{"compound": "MgCdHgSe₃", "space_group": "C222₁", "system": "in the unit cell of MgCdHgS₃", "method": "DFT (PBEsol)", "shear modulus (Hill average) [GPa]": 12.71, "Young's modulus (Hill average) [GPa]": 35.08, "Poisson's ratio (Hill average)": 0.381, "longitudinal speed of sound in a polycrystal [km/s]": 3.170, "transverse speed of sound in a polycrystal [km/s]": 1.391}